crystal	method	valence-band edge of HfS₂ above that of AgAlS₂ [eV]	conduction-band edge of HfS₂ above that of AgAlS₂ [eV]
P-3m1 HfS2(0001) on I-42d AgAlS2(110)	r²SCAN+rVV10 with HSE06 band edges	0.01	-1.33